Calculated properties

We ran learned potential, on a structure that it relaxed and DFT didn't on the (001) surface of CaCoSi (space group P4/nmm) and found that its adsorption energy of H by a learned potential, on a structure that it relaxed and DFT didn't is -0.13 eV, its adsorption energy of N by a learned potential, on a structure that it relaxed and DFT didn't is -0.90 eV and its adsorption energy of H less that of N by a learned potential, on a structure that it relaxed and DFT didn't is 0.76 eV.
When the (210) Heusler Cu2MnIn surface is calculated with learned potential, on a structure that it relaxed and DFT didn't, the adsorption energy of H by a learned potential, on a structure that it relaxed and DFT didn't is -0.35 eV, the adsorption energy of CH3 by a learned potential, on a structure that it relaxed and DFT didn't is 0.53 eV and the adsorption energy of H less that of CH3 by a learned potential, on a structure that it relaxed and DFT didn't is -0.88 eV.
We ran learned potential, on a structure that it relaxed and DFT didn't on the (001) surface of MgTi2Rh (space group P4/nmm) and found that its adsorption energy of H by a learned potential, on a structure that it relaxed and DFT didn't is -0.07 eV, its adsorption energy of CO by a learned potential, on a structure that it relaxed and DFT didn't is -1.48 eV and its adsorption energy of H less that of CO by a learned potential, on a structure that it relaxed and DFT didn't is 1.41 eV.
When the (112) tetragonal TiNbIr6 surface (space group P4/mmm) is calculated with learned potential, on a structure that it relaxed and DFT didn't, the adsorption energy of H by a learned potential, on a structure that it relaxed and DFT didn't is -0.80 eV, the adsorption energy of OH by a learned potential, on a structure that it relaxed and DFT didn't is -0.69 eV and the adsorption energy of H less that of OH by a learned potential, on a structure that it relaxed and DFT didn't is -0.11 eV.
We ran learned potential, on a structure that it relaxed and DFT didn't on the (011) MnP-type PtGe surface (space group Pnma) and found that its adsorption energy of H by a learned potential, on a structure that it relaxed and DFT didn't is -0.25 eV, its adsorption energy of O by a learned potential, on a structure that it relaxed and DFT didn't is 1.19 eV and its adsorption energy of H less that of O by a learned potential, on a structure that it relaxed and DFT didn't is -1.44 eV.
We ran learned potential, on a structure that it relaxed and DFT didn't on the (203) surface of Ni5Cu2 (space group C2/m) and found that its adsorption energy of H by a learned potential, on a structure that it relaxed and DFT didn't is -0.64 eV.
We ran learned potential, on a structure that it relaxed and DFT didn't on the (001) orthorhombic Tm2Ni4ZnIn surface (space group Pmm2) and found that its adsorption energy of H by a learned potential, on a structure that it relaxed and DFT didn't is -0.45 eV, its adsorption energy of N by a learned potential, on a structure that it relaxed and DFT didn't is -0.59 eV and its adsorption energy of H less that of N by a learned potential, on a structure that it relaxed and DFT didn't is 0.14 eV.
When the (10-1) monoclinic Nb2TcRhAs2 surface (space group P2_1/m) is calculated with learned potential, on a structure that it relaxed and DFT didn't, the adsorption energy of H by a learned potential, on a structure that it relaxed and DFT didn't is -0.66 eV, the adsorption energy of N by a learned potential, on a structure that it relaxed and DFT didn't is -1.13 eV and the adsorption energy of O by a learned potential, on a structure that it relaxed and DFT didn't is -1.20 eV.